Simulation summary

With r²SCAN, we obtain for tetragonal Sr₂TiVN₄ [P4/nmm] a rigidity modulus of 50 GPa and a modulus of elasticity in tension of 132 GPa.

With r²SCAN, we obtain for the orthorhombic Co₃Ga₂Ge(131) surface [Cmmm] a specific surface energy of 1.34 J/m².

Calculations on tetragonal LiScMg₂Cr₄Si₄ [P4mm] with r²SCAN yield a calculated density of 3.51 g cm⁻³, an energy above the convex hull of competing phases of 106 meV/atom, an E_coh per atom of 3.69 eV/atom and an electronic density of states at the Fermi level N(EF) of 0.47 per eV per atom.

Calculations on K3TlSc2S6 [P-3m1] with HSE06 yield a V/N of 23.8 Å3/atom.

With r²SCAN, we obtain for MAX-phase chromium aluminum carbide a calculated density of 5.27 g cm⁻³, an energy above the convex hull of competing phases of -7 meV/atom, an E_coh per atom of 4.68 eV/atom and an electronic density of states at the Fermi level N(EF) of 0.43 per eV per atom. Experiment gives Cr2AlC (P63/mmc) a density of 5.17 g/cm³ (polycrystal, dense hot-pressed sample).

Calculations on trigonal MgFeCuAs₂ [P3m1] with r2SCAN, by a search for non-collinear orders yield a M_tot (noncollinear) of 0.00 μB per formula unit.

With r²SCAN, we obtain for tetragonal LiNi₂Pd₉Te₂ [P4/mmm] a rigidity modulus of 47 GPa and a modulus of elasticity in tension of 127 GPa.

Calculations on the (101) surface of Pd2CuHg [P4/mmm] with r²SCAN yield a specific surface energy of 1.33 J/m².

Calculations on monoclinic GeRuSiO₆ [P2₁/c] with r²SCAN yield an E_form of -1.84 eV/atom.

Calculations on CaRh2Se4 [Pnma] with r²SCAN yield an E_form of -0.97 eV/atom.

With r2SCAN+rVV10, we obtain for Rh2Si2Se [P21] an E_form of -0.69 eV/atom.

Calculations on monoclinic GeMoO₅ [P2₁/c] with r2SCAN+rVV10 yield a calculated density of 5.52 g cm⁻³, an energy above the convex hull of competing phases of 63 meV/atom and an E_coh per atom of 5.42 eV/atom.

With PBEsol+DMFT at 600 K with a fixed double counting, paramagnetic, we obtain for cubic V₂CrAl [F4̄3m] (double counting: fixed, bands: pbesol, kelvin: 600) a calculated paramagnetic-phase band gap from dynamical mean-field theory of 0.0 eV, a mass enhancement m*/m from DFT+DMFT of 2.10, a DMFT electronic specific heat coefficient per formula unit of 43.2 mJ/(mol K²), a largest screened local moment along one axis from paramagnetic DMFT of 1.34 μ_B and a maximum DMFT instantaneous local moment √⟨m_z²⟩ of 2.52 μ_B.

Calculations on monoclinic CdZn₂S₃ [Cc] with HSE06 yield a calculated lowest direct bandgap of 2.82 eV.

With r2SCAN+rVV10, we obtain for monoclinic Pt₃CTe [P2/m] a calculated density of 13.28 g cm⁻³, an energy above the convex hull of competing phases of 82 meV/atom, an E_coh per atom of 5.78 eV/atom and an electronic density of states at the Fermi level N(EF) of 0.88 per eV per atom.

With r²SCAN, we obtain for Ta2MoN [Pmma] an E_form of -0.69 eV/atom.

Calculations on cubic Sc₃Ga₅O₁₂ [Ia3̄d] with r²SCAN yield an E_form of -2.70 eV/atom.

With r²SCAN, we obtain for ilmenite-type ZnGeO3 [R-3] an E_form of -1.75 eV/atom.

With r²SCAN, we obtain for tetragonal ScTiN₂ [P4/mmm] a rigidity modulus of 193 GPa and a modulus of elasticity in tension of 461 GPa.

Calculations on NbMoO2 [Pm] with r²SCAN yield a calculated density of 7.19 g cm⁻³ and an energy above the convex hull of competing phases of 147 meV/atom.

Calculations on LuMnC2 [P63/mmc] (double counting: fixed, bands: r2scan, kelvin: 600) with r2SCAN+DMFT at 600 K with a fixed double counting yield a relative DMFT spectral weight of the magnetic ions at the poorer gap edge (taken as 0 for no gap or a gap set by a wide band) of 0.00 %.

With r²SCAN, we obtain for tetragonal Ga₂ZrO₅ [P4/mmm] a V/N of 12.5 Å3/atom.

Calculations on hexagonal ZrCrSi [P6̄2m] (NM calculation) with r²SCAN yield a calculated density of 6.14 g cm⁻³, an E_coh per atom of 5.06 eV/atom and an electronic density of states at the Fermi level N(EF) of 1.808 per eV per atom.

Calculations on monoclinic Mn₂Rh₂S₅ [C2/m] with r2SCAN+rVV10 yield a V/N of 17.3 Å3/atom.

Calculations on Mn2Al5 [P4/mbm] with r²SCAN yield a bulk modulus of 103 GPa.

Calculations on orthorhombic HfSi₆ [Cmcm] with r²SCAN yield an E_form of -0.18 eV/atom.

Calculations on tetragonal LiCrN₂ [I4̄2d] (double counting: following, bands: r2scan, kelvin: 600) with r2SCAN+DMFT at 600 K, paramagnetic yield a calculated paramagnetic-phase band gap from dynamical mean-field theory of 0.0 eV, a mass enhancement m*/m from DFT+DMFT of 1.50, a DMFT electronic specific heat coefficient per formula unit of 10.8 mJ/(mol K²), a largest screened local moment along one axis from paramagnetic DMFT of 0.48 μ_B and a maximum DMFT instantaneous local moment √⟨m_z²⟩ of 1.82 μ_B.

Calculations on orthorhombic ZrNiAg₂ [Pmma] with r²SCAN yield a calculated bandgap energy of 0.00 eV.

Calculations on tetragonal TiV₂Ge [P4₂/mmc] with r²SCAN yield an E_form of -0.37 eV/atom.

Calculations on triclinic bismuth zinc titanate (Bi₂ZnTiO₆) [P1] with r2SCAN+D4 yield an E_form of -1.95 eV/atom.

With r²SCAN, we obtain for the tetragonal ReMn₂AlC(100) surface [P4/mmm] a specific surface energy of 1.89 J/m².

Calculations on monoclinic CoBTe₃ [C2/m] with r2SCAN+rVV10 yield a calculated density of 7.21 g cm⁻³, an energy above the convex hull of competing phases of 227 meV/atom, an E_coh per atom of 3.65 eV/atom and an electronic density of states at the Fermi level N(EF) of 0.32 per eV per atom.